Calculated properties

Mg3Pb3Cu4In4 (space group C2/m) was studied in r2SCAN meta-GGA (remark: doubtful: it includes the strain energy of another functional's geometry), where its Mg$_3$Cu$_2$In$_2$–Pb$_3$Cu$_2$In$_2$ mixing energy (Cmmm endmembers as reference) equals -15.78 meV per atom.